Computed values

## AgPt7 (Fm-3m, #225)
WC results
remark: doubtful
density of states within about 0.2 eV of the Fermi level: 1.347 states/eV per atom

## Sc3N (R-3c, #167)
AM05 results
density of states within about 0.2 eV of the Fermi level: 1.364 states/eV per atom

## CaInGe (P3m1), on the lattice of BaInGe
HSE06 hybrid DFT results
density of states within about 0.2 eV of the Fermi level: 0.443 states/eV per atom
mean Fermi velocity: 5.935 10⁵ m/s

## Ga2PdRuTi2 (P-6m2, #187), at 12 GPa
r2SCAN meta-GGA results
density of states within about 0.2 eV of the Fermi level: 0.501 states/eV per atom

## Mo2HfSiC4 (P3m1, #156)
BLYP results
density of states within about 0.2 eV of the Fermi level: 0.356 states/eV per atom

## Sn2ZnLaSi (I4mm, #107), on the lattice of LaZnAl2Si
DFT-LDA results
density of states within about 0.2 eV of the Fermi level: 0.457 states/eV per atom

## AgAuZr2 (Cmmm, #65)
DFT-LDA results
density of states within about 0.2 eV of the Fermi level: 1.034 states/eV per atom
mean Fermi velocity: 4.974 10⁵ m/s

## Sn4PdCo2 (R-3m, #166)
r²SCAN+rVV10 results
density of states within about 0.2 eV of the Fermi level: 0.557 states/eV per atom

## Hf3TaPd2 (P4mm)
r2SCAN meta-GGA results
density of states within about 0.2 eV of the Fermi level: 0.596 states/eV per atom
Drude plasma energy (mean over directions): 3.655 eV
Drude plasma energy (in the basal plane): 3.959 eV
Drude plasma energy (along c): 2.957 eV
resistivity times mean free path, ρλ (mean over directions): 18.66 10⁻¹⁶ Ω m²
resistivity times mean free path, ρλ (in the basal plane): 17.05 10⁻¹⁶ Ω m²

## AuBa2Sb (P4/mmm, #123), on the lattice of Sr2AuSb
HISS+SOC results
density of states within about 0.2 eV of the Fermi level: 0.232 states/eV per atom
mean Fermi velocity: 6.426 10⁵ m/s

## ordered Mo0.5W0.5Al2 (Cmmm, #65)
r²SCAN+SOC results
density of states within about 0.2 eV of the Fermi level: 0.799 states/eV per atom

## ZrRh2Li (P4/mmm)
SCAN results
density of states within about 0.2 eV of the Fermi level: 0.440 states/eV per atom
mean Fermi velocity: 5.207 10⁵ m/s